DFT-PBE predicts that NaCuO2 (P4/mmm) has an electronic DOS in a window of about ±0.2 eV centered on the Fermi energy of 1.016 states/eV per atom, a Fermi velocity averaged over the Fermi surface of 2.415 10⁵ m/s and a total energy with respect to the Cmcm structure of 205.8 meV atom⁻¹.
DFT-PBEsol gives PtNiGeSi (P21/m) (on the lattice of PtPdGeSi) an electronic DOS in a window of about ±0.2 eV centered on the Fermi energy of 0.381 states/eV per atom.